Simulation summary

reaction TiCpCl3* → TiCpCl2* + Cl* on Al-terminated γ-TiAl(110) precovered with 3.7 CH3CH(CH2)CH3 per nm², 1.37 nm² cell / harmonic transition-state theory on optB88-vdW//rev-vdW-DF2 (remark: the same calculation in rev-vdW-DF2 missed its lab check on clean surfaces' barriers; the surface itself rearranges; the barrier may be too high, as the path starts above the reactants' lowest state; the layer rearranges into a higher form than its reference, and a lower one may exist; may include a further rebuilding of the surface; may be too fast, as any rise to the separated fragments isn't counted) / log10 of the forward rate constant in s⁻¹ (200 °C) 5.1 / log10 of the forward rate constant in s⁻¹ (300 °C) 6.4 / log10 of the forward rate constant in s⁻¹ (400 °C) 7.4
(110) slab in vacuum with 10 cation layers cleaved from bulk rock-salt GaN (space group Fm-3m), 2×2 cell, with 5 H2O taken up on each face per 50 Å² cell / LDA on r2SCAN+rVV10 geometries (remark: the same calculation in r2SCAN+rVV10 missed its lab check) / surface energy (mean of both faces, relative to the crystal and free H2O at 0 K) -2.68 J/m²
amorphous In-Ga oxide (In:Ga = 1:5), O atom (bonded to 4 Ga; 3.44 Å from the defect) at interstitial H (charge -1; as a hydroxyl; nearest metals Ga at 2.4 Å, Ga at 2.5 Å, Ga at 2.5 Å, Ga at 2.7 Å and Ga at 2.8 Å) / r²SCAN (remark: not checked against measurements; a learned potential made the glass; metals trap two of the electrons, and in HSE06 such forms are almost never as stable as charge +1; without the cell's charged background, about 0.2 eV higher per unit of positive charge; with the core hole its sign may differ) / initial-state O 1s binding-energy shift (relative to its element's mean in the defect-free film) 0.06 eV / initial-state O 1s binding-energy shift (relative to the same atom without the defect) 0.05 eV
gaseous MoO2(OMe), name: methoxodioxomolybdenum / G0W0@ωB97X-D3(BJ)//ωB97X-D3(BJ) (remark: not checked against measurements) / binding energy of occupied level 1 (counted from the highest, with levels of like energy grouped) 9.0 eV / binding energy of occupied level 2 (counted from the highest, with levels of like energy grouped) 11.3 eV / binding energy of occupied level 3 (counted from the highest, with levels of like energy grouped) 11.6 eV / binding energy of occupied level 4 (counted from the highest, with levels of like energy grouped) 12.3 eV / binding energy of occupied level 5 (counted from the highest, with levels of like energy grouped) 12.6 eV / binding energy of occupied level 6 (counted from the highest, with levels of like energy grouped) 13.0 eV
the sublimation Ga2(C7H10F6NO2)2(Me)4(s) → Ga2(C7H10F6NO2)2(Me)4(g) (C7H10F6NO2 has SMILES COCCNCC([O-])(C(F)(F)F)C(F)(F)F), molecular crystal, space group P21/c, 2 formula units per primitive cell, hypothetical packing copied from the In analogue / rev-vdW-DF2 (remark: this method missed its lab check on differences between like compounds; probably too high, as the crystal has no thermal expansion or disorder; the molecule's bonds changed as the crystal relaxed, so its structure may be wrong) / sublimation entropy at 298 K and 1 bar 257 J/(mol K)
amorphous InGaZnO4 (cooled at 3 K/ps), Zn atom (bonded to 4 O; 3.89 Å from the defect) at an O vacancy holding one H (charge +1; as H on metal; the missing O was bonded to 2 In and 2 Zn; nearest metals Zn at 1.9 Å, In at 2.0 Å, Zn at 2.3 Å, In at 2.4 Å and Ga at 3.4 Å) / HSE06 on r2SCAN geometries (remark: such values missed their lab check; a learned potential made the glass) / quadrupole coupling C_Q of ⁶⁷Zn -25.0 MHz
gaseous SbCl3(OMe2), name: trichloro(dimethyl ether)antimony / binary-encounter-Bethe (BEB) theory on G0W0 levels//ωB97X-D3(BJ) (remark: not checked against measurements) / total electron-impact ionization cross section at 12 eV 0.601 Å² / total electron-impact ionization cross section at 15 eV 3.46 Å² / total electron-impact ionization cross section at 20 eV 8.78 Å² / total electron-impact ionization cross section at 30 eV 16.1 Å² / total electron-impact ionization cross section at 50 eV 21.8 Å² / total electron-impact ionization cross section at 70 eV 22.7 Å²
the aqueous cleavage of the Al-P bond of AlCl2(H2O)-PH2 (a cluster model of AlP) by H3PO4, 3 further explicit waters, etchant at 1 mol/L, a path on which the metal first binds the new group / ωB97M-V/C-PCM//B3LYP-D4 (remark: this method missed its lab check; the vibrations don't confirm a saddle; the metal has fewer neighbors than in many solids, so may react far more easily than its film; the metal may hold too few waters; ωB97M-V's barriers on metals are below measured ones) / Gibbs energy barrier at 25 °C (largest rise from the reactants or any minimum reached first) 48.5 kJ/mol / log10 of the Eyring rate per bond in s⁻¹ (25 °C, 1 mol/L of etchant) 4.3
beta-Ga2O3 (space group C2/m), In on Ga's site next to a vacancy of O, charge +1, spin 1/2, on the Ga site with 4 O at a mean 1.84 Å and the O site with 3 Ga at a mean 1.91 Å, about Cs symmetry, nucleus: In with 3 O at 2.05 to 2.07 Å, part of the defect and with the most spin / DD-PBE0 on HSE06 geometries (remark: this charge is never the stable one; the isotropic part lacks core polarization) / isotropic ¹¹⁵In hyperfine coupling a 4574 MHz / axial ¹¹⁵In hyperfine coupling b (A∥ = a + 2b) 121 MHz
cassiterite (stannic oxide), F-N pair (FO–NO), charge +1, spin 1/2, about C2v symmetry / r2SCAN on HSE06 geometries / net spin on all the F atoms 0.00 electrons / net spin on all the N atoms 0.92 electrons / net spin on all the O atoms 0.11 electrons / net spin on all the Sn atoms -0.02 electrons
SiH3N(CH3)2 on the Ni/Si-terminated NiSi(010) surface (b < a < c setting) / optB88-vdW//rev-vdW-DF2 (remark: the same calculation in rev-vdW-DF2 missed its lab check; some starts fell apart, so it may be short-lived) / adsorption energy (negative if bound) -1.55 eV / formation energy (against CH4(g), NH3(g), SiH4(g) and H2(g)) 0.02 eV
the reaction HfCp(NH)Cl3* → Hf(HCl)CpNCl2* on Hf/N-terminated HfN(100) / optB88-vdW//rev-vdW-DF2 (remark: the same calculation in rev-vdW-DF2 missed its lab check; probably too high; no saddle, and the path may rise further) / energy of the proposed path's top above the adsorbed reactant 3.11 eV
Ta (space group Im-3m), randomly placed Sb atoms on Ta sites, 12.0 per 100 lattice sites / GGA-PBEsol / root-mean-square displacement of the atoms from their lattice sites 0.11 Å / largest principal strain against the perfect crystal at equal volume (in any cell, uncertain by up to 2 points) 0.3 %
one sulfur atom introduced into the amorphous Ti42Si8N50 structure, in one cell, at the highest saddle of the easiest endless path, with nearby atoms Ti 2.15, Ti 2.33, Ti 2.52 Å away, without zero-point energy / r²SCAN (remark: not checked against measurements; a site's energy may be too low, if the glass itself settled; a most stable site has a host atom moved to another place, and a lower one may have been missed; for H in metallic glasses such barriers are mostly above the measured ones; a learned potential made the glass) / activation energy of diffusion 3.38 eV
baddeleyite-type hafnium dioxide, Ba-F pair (BaHf–FO), charge 0, spin 1/2, on the O site with 3 Hf at a mean 2.08 Å, about C1 symmetry / DD-PBE0 on HSE06 geometries (remark: this charge is never the stable one) / net spin on all the Ba atoms 0.02 electrons / net spin on all the F atoms 0.00 electrons / net spin on all the Hf atoms -0.03 electrons / net spin on all the O atoms 1.00 electrons
amorphous SiO2 with 4.1 OH per nm², C atom (in a molecule with no bond to the surface; bonded to 3 H and Si; one of 2 alike) of intact adsorbed SiMe2Cl2, coverage 0.69 per nm² / HSE06 ΔSCF on r2SCAN+rVV10 geometries (remark: not checked against measurements; one small patch, and a learned potential made the glass; the surface is metastable, as it has a lower form) / core-level C 1s binding-energy shift (relative to C bonded to 3 H and Si in gaseous SiMe2Cl2) -0.60 eV